Computed values

Task: estimate the DFT-r2SCAN result for GaIn2P3 in Imm2, #44.
Answer: crystallographic density D_x 4.56 g/cm3, formation energy ΔE_cp relative to the most competing phases 16 meV per atom and cohesive energy per atom 3.38 eV per atom

Q: What does DFT-r2SCAN give for Na3LiMo4O12 in Im-3m?
A: The crystallographic density D_x is 4.70 g/cm3, the formation energy ΔE_cp relative to the most competing phases is 48 meV per atom, the cohesive energy per atom is 5.24 eV per atom and the electronic DOS g(E_F) is 0.21 per eV per atom.

Q: What does DFT-r2SCAN give for MnLiPO4 in Pnma, #62?
A: The crystallographic density D_x is 3.48 g/cm3 and the cohesive energy per atom is 5.23 eV per atom.
Measurements on it find a density of 3.34 g/cm³ (lithiophilite).